Simulation summary

## an intermediate of the gas-phase insertion RhCl3 + SiH2 → Rh(SiH2Cl)Cl2, singlet, with both the old and the new bonds
PW6B95-D3(BJ)//ωB97X-D3(BJ) results
remark: not checked against measurements; a ground state's spin is unsure
H_rel (298 K, separated reactants as zero): -408.4 kJ/mol

## clean Si(001)-2×1, band of the twist of SiH2 bonded to Cl and Si (one mode per cell) at the reacting site after the step SiH3Cl(g) → SiH2Cl* + H* (at the two atoms of one dimer (bare Si and bare Si)), 2.4 nm² cell
GGA-PBEsol results
remark: not checked against measurements; the product may have lower forms
surface-normal component of the infrared intensity per cell: 0.7 km/mol

## amorphous Ga-Zn mixed oxide with a molar Ga-to-Zn ratio of 1:1, O atom (neighbours Ga at 1.86 Å (which has 5 O), Zn at 1.93 Å (4 O), Zn at 1.95 Å (5 O); 3.22 Å from the defect) at an O vacancy (charge +2; the missing O was bonded to 1 Ga and 3 Zn; nearest metals Ga at 2.5 Å, Zn at 2.6 Å, Zn at 2.7 Å, Zn at 2.8 Å and Ga at 3.6 Å)
HSE06 ΔSCF on r²SCAN geometries results
remark: not checked against measurements; a learned potential made the glass; includes a lasting rearrangement of the glass; without the cell's charged background, about 0.2 eV higher per unit of positive charge
ΔEB(O 1s) with respect to the pristine-film O average: -1.06 eV

## reaction [Ag(H2O)5]⁺ + C3H3N2⁻ ⇌ [Ag(C3H4N2)(OH)] + 4 H2O in aqueous solution, ligand, in any protonation state: pyrazole
ωB97M-V/SMD//B3LYP-D4 with no outer waters results
remark: this method missed its lab check; the method's mean absolute error on like measurements is 8.1 log units; a structure keeps a stray imaginary mode
log10 of the stability constant at 25 °C: 14.0
standard Gibbs free energy of reaction at 25 °C: -80.0 kJ/mol

## amorphous Ga-Zn oxide (Ga:Zn = 1:2), O atom (bonded to 1 Ga and 3 Zn; 3.19 Å from the defect) at an O vacancy holding one H (charge -1; as H on metal; the missing O was bonded to 2 Ga and 1 Zn; nearest metals Zn at 1.6 Å, Ga at 1.8 Å, Zn at 3.0 Å, Ga at 3.2 Å and Zn at 3.3 Å)
r²SCAN results
remark: such values missed their lab check; a learned potential made the glass; metals trap two of the electrons, and in HSE06 such forms are almost never as stable as charge +1
¹⁷O quadrupole coupling constant (C_Q): 3.12 MHz
EFG asymmetry parameter η: 0.63

## H3O⁺-assisted cleavage of the Si–N bond of Si(NHSiH3)2(NH2)-NH2 (a Si3N4 model cluster) by HF in water, associative route in 1 M pre-associated etchant with 3 extra explicit solvent waters
ωB97M-V/SMD//B3LYP-D4 results
remark: this method missed its lab check; the change with temperature is unreliable; rough, as its top isn't a saddle; ωB97M-V's Si-N barriers are far below those from measured etch rates
Gibbs free energy of activation ΔG‡ at 80 °C for the greatest climb from the reactants or any previously reached minimum: 35.8 kJ/mol
common logarithm of the transition-state theory (TST) rate per bond per second with 1 molar pre-associated etchant at 80 °C: 7.6

## As-substituted 4H-SiC (P63mc, dopant concentration 7.6×10²⁰ cm⁻³, 1.56% of C positions), periodically repeated neutral dopants, h site coordinated by 4 Si, r2SCAN lattice constants of the pristine host, site symmetry 3m, no SOC
HSE06 on r²SCAN geometries results
remark: not checked against measurements; another form is close in energy, and other methods may prefer it
Fermi velocity relative to that of the undoped band, corrected for supercell zone folding: 1.01
unfolded spectral weight at the Fermi wave vector kF: 97 %
proportion of the band's wavefunction weight on As sites at E = EF: 1.8 %
host band weight on the substitution site before doping (at the Fermi surface): 0.3 %

## pre-reaction complex of the gas-phase reaction Si(OCH3)3(CH2CH2CH3) + Si(OH)(NH2)3 → Si(NH2)3(OSi(OCH3)2(CH2CH2CH3)) + CH3OH, singlet; second reactant: a molecular model of a silanol on nitride; surface modeled: silicon nitride
ωB97X-D3(BJ) results
entropy relative to the separated reactants at 298 K and 1 bar: -176.8 J/(mol K)
Hirshfeld group charge Q of the atoms originating from the first reactant: 0.08 e

## Ga2O3 with an amorphous structure, Ga atom (with a share of the trapped electrons; neighbours O at 1.91, 2.03, 2.05 and 2.11 Å; nearest metal Ga at 2.41 Å; 4.09 Å from the defect) at interstitial H (charge -1; as a hydroxyl; nearest metals Ga at 2.5 Å, Ga at 2.6 Å, Ga at 2.6 Å, Ga at 2.7 Å and Ga at 3.0 Å)
LAK on r²SCAN geometries results
remark: such values missed their lab check; a learned potential made the glass; metals trap two of the electrons, and in HSE06 such forms are almost never as stable as charge +1
⁷¹Ga C_Q: -24.9 MHz
EFG asymmetry parameter η: 0.23

## HfSiO4 in I41/amd, Si on Hf's site next to interstitial H, charge +1, C1 symmetry, local vibrational mode: the 2nd highest of 3, a bend or wag of H across its bond to O
r²SCAN results
harmonic isotopic shift on replacing ¹⁶O with ¹⁸O at a site 1.00 Å from the defect's H: -3.4 cm⁻¹

## 3C-silicon carbide, Ta_Si, chemical potentials referenced to the elemental phases
rev-vdW-DF2 with HSE06 band edges results
remark: not checked against measurements
midgap formation energy: 2.16 eV
preferred defect charge q with the electron chemical potential at mid-gap: 1 e

## an isolated pair of neutral Al and Cr atoms, lowest electronic state found, spin-unrestricted
scalar-relativistic MP2 results
remark: less sure, as one determinant describes the pair poorly; unlike r2SCAN's
number of spin-up minus spin-down electrons with the atoms 0.9 Å apart: 1
number of spin-up minus spin-down electrons with the atoms 1.4 Å apart: 1

## Mo in Im-3m, free-standing 1.73 nm thick (100) film, 11 atomic layers, 300 K, current along [011]
RPBE on rescaled r²SCAN geometries results
remark: not checked against measurements
width-normalized ballistic conductance: 19.7 G₀/nm
Sharvin conductance per unit cross section GSh/A: 0.874 ×10¹⁵ S/m²
ballistic G/A as a fraction of the bulk value: 0.749
conductivity normalised by its bulk value at the same constant τ: 0.416

## bare (110) face of tungsten, reaction Hf(OtBu)4 → Hf(OtBu)3* + OtBu* (Hf(OtBu)4 = tetrakis(tert-butoxo)hafnium) at a full inhibitor layer of butylphosphonic acid (bound by BuPO3H2 → PC4H10O3* + ½ H2; 5.4 per nm²), less one molecule per cell,, lateral cell area 1.48 nm², under 10 Pa of gas
transition-state theory on optB88-vdW//r²SCAN+rVV10 results
remark: not checked against measurements; a surface atom is drawn up, over an unknown barrier; from a constrained structure, not a true saddle; the final products' energy is unknown; the inhibitors move aside, over an unknown barrier; the reference layer relaxed to a lower form; with estimated vibrations
log10 of net reaction events per site per second at 150 °C, disregarding competing reactions: -117.9
log10 of net reaction events per site per second at 250 °C, disregarding competing reactions: -96.8
log10 of net reaction events per site per second at 350 °C, disregarding competing reactions: -82.4

## (benzene)(1,3-cyclohexadiene)ruthenium adsorbed on bare RuAl(110), molecular adsorption, coverage 1.00 nm⁻²
rev-vdW-DF2 results
remark: partly dissociated, with a bond stretched by over 18%; at best metastable, as a reacted form is lower in r2SCAN+rVV10
d_min(Ru_ads-Al_surf): 2.37 Å

## Si DB (Ge, O and Si back bonds) + H near the interface of HfO2/SiO2 with Si0.5Ge0.5(001) pseudomorphic to Si, d = 0.6 Å into Si0.5Ge0.5, measured from interface 1 (SiO2 on the upper (001) face of Si0.5Ge0.5)
r²SCAN results
remark: one site in one model; a lower structure may be missing; the same calculation in HSE06 missed its lab check
dissociation energy for release of a free H atom, defect charge q = 0 in both initial and final states: 3.55 eV
binding energy of H in the p-type limit (EF at the Si0.5Ge0.5 VBM, free-atom reference, positive if bound): 3.55 eV
binding energy with respect to free atomic hydrogen for a mid-gap Fermi level in Si0.5Ge0.5 (positive means favourable): 3.55 eV
E_bind(H) (isolated-atom reference, exothermic positive, EF = E_CBM of Si0.5Ge0.5): 3.55 eV

## Pt_Ni defect 1.4 Å beneath the Al-terminated (100) surface of NiAl
r²SCAN+rVV10 on rescaled rev-vdW-DF2 geometries results
remark: the same calculation in rev-vdW-DF2 missed its lab check on pure metals
segregation energy relative to the equivalent site 4.3 Å below the surface (negative if this site is favored): -0.10 eV

## gas-phase ion-pair formation e⁻ + Sc(OMe) → Sc⁺ + OCH3⁻ + e⁻
PBE0-D3(BJ)//ωB97X-D3(BJ) results
remark: not checked against measurements
thermodynamic energy threshold E_thr at 0 K: 9.34 eV

## oxygen vacancy in amorphous In–Ga–O (In:Ga = 3:1), simulation cell of 180 atoms, sample ID 3
r²SCAN + transition-state theory results
remark: a learned potential made the glass; not checked against measurements
activation energy of the defect's diffusivity at charge +2, 100 to 400 °C: 1.31 eV
lg(D0 / cm² s⁻¹), charge state +2, Arrhenius fit over 100–400 °C: -1.0

## hydroxylated monoclinic ZrO2(-111), with 4.5 bridging OH per nm², reaction O-H* + Hf(NMe2)4 → O-Hf(NMe2)3* + HNMe2 (Hf(NMe2)4 = tetrakis(dimethylamido)hafnium) at a full inhibitor layer of acetylacetone (enol) (bound by Hacac + OH* → C5H7O2* + H2O; 3.0 per nm²), 1.33 nm² cell, gas at 10 Pa
transition-state theory on rev-vdW-DF2//r²SCAN+rVV10 results
remark: not checked against measurements; a higher saddle may lie on the way; an unconfirmed saddle; with estimated vibrations
activation energy for reaction out of the adsorbed state from the Arrhenius equation at 250 °C: 2.74 eV
lg(k/s⁻¹) for the reaction starting from the adsorbed state, 250 °C: -19.4
log10 of the probability of reaction per gas-surface collision at 250 °C: -36.8

## the gas-phase dissociation FeCp(SiH3)(CO)⁻ → Fe(SiH3)(CO)⁻ + Cp
ωB97M-V//ωB97X-D3(BJ) results
remark: not checked against measurements; the double hybrid and the other functionals disagree; spin-contaminated
reaction energy for dissociation at 0 K: 3.48 eV

## reaction BC* → B* + C* on Si-terminated PtSi(011) (axes b < a < c)
rev-vdW-DF2 results
remark: not checked against measurements; the surface itself rearranges
reaction energy E_rxn, non-interacting separate adsorbates: 1.43 eV

## OSG (SiCOH) with a Si-CH2-Si to Si-O-Si ratio of 1:3 (Si32C16O48H32 cell), reaction Si-O + H2O → Si-OH + H-O of one molecule with one Si-O bond, for the bond with the lowest-lying transition state identified
r²SCAN on r²SCAN+rVV10 geometries results
remark: barely checked against measurements; the glass is a bond-switching model; probably about 0.2 eV too low, to judge by coupled cluster on molecules
barrier to reaction from the molecule's energetically most favourable state beside the bond: 1.30 eV

## SiHCl3 on Ni-terminated δ-Ni2Si(100), axes b < a < c
rev-vdW-DF2 results
remark: this method missed its lab check on binding energies; some starts fell apart, so it may be short-lived
adsorption Gibbs free energy ΔG_ads(T, p) at T = 200 °C and p = 10 Pa, harmonic approximation: -0.33 eV
adsorption Gibbs free energy ΔG_ads(T, p) at T = 300 °C and p = 10 Pa, harmonic approximation: -0.08 eV
adsorption Gibbs free energy ΔG_ads(T, p) at T = 400 °C and p = 10 Pa, harmonic approximation: 0.17 eV

## Si3H8 adsorbed at the Ru/Si-terminated (110) face of CsCl-type RuSi
detailed balance with unit sticking on optB88-vdW//rev-vdW-DF2 results
remark: the same calculation in rev-vdW-DF2 missed its lab check on binding energies; an adsorbate has partly split
log10 of the desorption rate constant in s⁻¹ at 200 °C: -17.0
log10 of the desorption rate constant in s⁻¹ at 300 °C: -10.6
log10 of the desorption rate constant in s⁻¹ at 400 °C: -6.2

## a-In–Ga–Zn–O with cation ratio In:Ga:Zn = 10:1:1, O atom (neighbours In at 2.08 Å (which has 6 O), In at 2.18 Å (6 O), In at 2.26 Å (6 O), In at 2.63 Å (5 O); 2.6 Å from the defect) at an O vacancy (charge 0; the missing O was bonded to 2 In and 1 Zn; nearest metals In at 1.7 Å, In at 1.9 Å, Zn at 2.1 Å, In at 3.4 Å and In at 3.5 Å)
LAK on r²SCAN geometries results
remark: such values missed their lab check; a learned potential made the glass; it may ionize in a larger cell
¹⁷O quadrupole coupling constant (C_Q): 1.05 MHz
EFG asymmetry parameter η: 0.37

## bulk LaF3 in P-3c1, etch reaction LaF3(s) + 3 Hhfac(g) → La(hfac)3(g) + 3 HF(g)
HSE06-D3(BJ)//r²SCAN+rVV10 results
remark: only r2SCAN+rVV10 has a lab check's verdict
overall reaction energy per atom removed: 3.08 eV

## B1 lead(II) sulfide, Sn_Pb
r²SCAN+rVV10 with HSE06 band edges results
remark: a charge may not be stable; spin-orbit coupling matters here, and is left out; this method missed its lab check
charge-state transition level (0/2+) referenced to the VBM: 0.10 eV
charge-state transition level (0/2+) under the CBM: 0.71 eV

## zinc-blende aluminium phosphide in F-43m, Y_Al, charge state 0, 1×10²⁰ defects per cm³
r²SCAN + T-matrix and Boltzmann transport results
remark: this method missed its lab check
mean rate of pure mass-difference scattering of phonons by defects at 1 THz: 0.20 ns⁻¹
mean rate of pure mass-difference scattering of phonons by defects at 1.5 THz: 1.4 ns⁻¹
mean rate of pure mass-difference scattering of phonons by defects at 2 THz: 7.3 ns⁻¹
mean rate of pure mass-difference scattering of phonons by defects at 3 THz: 150 ns⁻¹
mean rate of pure mass-difference scattering of phonons by defects at 4 THz: 76 ns⁻¹
mean rate of pure mass-difference scattering of phonons by defects at 6 THz: 47 ns⁻¹

## CH3CHC adsorbed on Al-terminated γ-TiAl(110)
rev-vdW-DF2 results
Bader net charge Q_ads: -2.02 e
adsorbate-induced work function change, one adsorbate per 1.37 nm²: -0.11 eV
wavenumber of the stiffest harmonic adsorbate mode: 2997 cm⁻¹

## Sn-doped CaTiO3 perovskite (4 Sn replacing Ti per 8 f.u.), single-domain crystal at 0 K modeled by one zero-stress SQS, strain held fixed, space group P1, pseudocubic lattice constants a ≤ b ≤ c
GGA-PBEsol results
remark: the same calculation in r2SCAN+rVV10 missed its lab check; the field probably drives it into or near another form; the cell is polar, so this may be a frozen ferroelectric's response; r2SCAN+rVV10 overestimates undoped CaTiO3's permittivity
secant permittivity along a between ±1 MV/cm: 73.7
P_ind at 1 MV/cm along the less polarizable of +a and −a: 3.89 μC/cm²
a-axis stored energy density U at 1 MV/cm for the stiffer polarity: 1.82 J/cm³
field-induced polarization along a at 1 MV/cm (softer sense): 8.99 μC/cm²
Wst (1 MV/cm, E ∥ a, softer sense): 4.47 J/cm³

## interstitial O in a stack of orthorhombic Hf0.5Zr0.5O2 between W(001) electrodes with 6.0 more O per nm², depth in electrode 3.0 Å (from interface 1), sheet density 7.5×10¹³ cm⁻²
LAK results
remark: one site in one model
atoms-in-molecules (AIM) net charge on the oxygen atom: -1.34 e